crystal & space group & system & functional & remark & result \\
\hline
Na/1T-PtSe$_{2}$ monolayer with one upper-face Se monovacancy (one Na atom, no substrate) & - & - & r2SCAN+rVV10 & this method missed its lab check & binding energy (at its deepest site, against the free atom, positive if bound) 2.59 eV; energy relative to the free atom (at the transition state for passing through) 0.34 eV; energy relative to bulk Na (at its deepest site) -1.45 eV; energy relative to bulk Na (at the transition state for passing through) 1.47 eV; energy relative to an adatom on the pristine sheet (at its deepest site) -0.88 eV; energy relative to an adatom on the pristine sheet (at the transition state for passing through) 2.05 eV \\
one Fe adatom on unsupported graphene with a double vacancy whose 4 dangling bonds are each capped by one H & - & - & HSE06+rVV10 on r2SCAN+rVV10 geometries & the same calculation in r2SCAN+rVV10 missed its lab check & binding energy (at its deepest site, against the free atom, positive if bound) 0.54 eV; energy relative to the free atom (at the transition state for passing through) 0.18 eV; energy relative to an adatom on the pristine sheet (at its deepest site) -0.40 eV; energy relative to an adatom on the pristine sheet (at the transition state for passing through) 0.32 eV \\
one Ir atom on free-standing pristine monolayer 1T-PtS2 & - & - & HSE06+rVV10 on r2SCAN+rVV10 geometries & the same calculation in r2SCAN+rVV10 missed its lab check & binding energy (at its deepest site, against the free atom, positive if bound) 4.50 eV; energy relative to the free atom (at the transition state for passing through) -1.02 eV \\
Ru adatom on free-standing 1H-MoSe$_{2}$ monolayer with a Mo monovacancy & - & - & rev-vdW-DF2 on r2SCAN+rVV10 geometries & the same calculation in r2SCAN+rVV10 missed its lab check & binding energy (at its deepest site, against the free atom, positive if bound) 10.77 eV; energy relative to an adatom on the pristine sheet (at its deepest site) -7.97 eV \\
Cu & Fm-3m & Si-B pair (Si on Cu's site and interstitial B), 108-site supercell, 4.05 Å apart, sharing 1 host neighbour, B beside 6 Cu & DFT-r2SCAN & not checked against measurements; the lone B has another site of nearly the same energy; may not be converged with the k-mesh & binding energy (positive if they attract) 0.017 eV \\
Nb single atom on pristine 1T-phase TiS$_{2}$ monolayer, free-standing & - & - & HSE06+rVV10 on r2SCAN+rVV10 geometries & the same calculation in r2SCAN+rVV10 missed its lab check; a lower state that displaces an atom of the sheet isn't counted & binding energy (at its deepest site, against the free atom, positive if bound) 5.94 eV \\
lone indium adatom on suspended monolayer graphene with a carbon monovacancy & - & - & HSE06+rVV10 on r2SCAN+rVV10 geometries & the same calculation in r2SCAN+rVV10 missed its lab check & binding energy (at its deepest site, against the free atom, positive if bound) 2.68 eV; energy relative to the free atom (at the transition state for passing through) 1.06 eV; energy relative to an adatom on the pristine sheet (at its deepest site) -1.74 eV; energy relative to an adatom on the pristine sheet (at the transition state for passing through) 2.00 eV \\
Ta/1T-TiS$_{2}$ monolayer with one upper-face S monovacancy (one Ta atom, no substrate) & - & - & rev-vdW-DF2 on r2SCAN+rVV10 geometries & the same calculation in r2SCAN+rVV10 missed its lab check; the atom pulls one of the sheet's from its place & binding energy (at its deepest site, against the free atom, positive if bound) 7.00 eV; energy relative to the free atom (at the transition state for passing through) -5.38 eV; energy relative to an adatom on the pristine sheet (at its deepest site) -0.27 eV; energy relative to an adatom on the pristine sheet (at the transition state for passing through) 1.36 eV \\
iridium & Fm-3m, #225 & substitutional-interstitial Al-H pair (Al on the Ir site), supercell with 108 lattice sites & PBEsol on rescaled r2SCAN geometries & not checked against measurements & binding energy (of the most stable configuration found, positive if they attract) 0.061 eV \\
one Pd adatom on free-standing monolayer 1H-MoS$_{2}$ with a 21.8° pentagon-heptagon tilt boundary containing Mo-Mo bonds & - & - & RPBE on r2SCAN+rVV10 geometries & the same calculation in r2SCAN+rVV10 missed its lab check & binding energy (at its deepest site, against the free atom, positive if bound) 2.56 eV; energy relative to the free atom (at the transition state for passing through) -0.30 eV; energy relative to an adatom on the pristine sheet (at its deepest site) -1.04 eV; energy relative to an adatom on the pristine sheet (at the transition state for passing through) 1.22 eV \\
aluminum & Fm-3m, #225 & substitutional-interstitial Si-H pair (Si on the Al site), supercell of 108 sites, pair distance 3.26 Å, 2 shared host neighbours, H with 4 neighbouring Al & RPBE on rescaled r2SCAN geometries & not checked against measurements; takes r2SCAN's k-mesh correction, which is too large for this functional & binding energy (positive if they attract) -0.014 eV \\
Y single atom on pristine 1T-phase HfSe$_{2}$ monolayer, free-standing & - & - & rev-vdW-DF2 on r2SCAN+rVV10 geometries & the same calculation in r2SCAN+rVV10 missed its lab check; may not be converged & binding energy (at its deepest site, against the free atom, positive if bound) 4.35 eV; energy relative to the free atom (at the transition state for passing through) -1.93 eV \\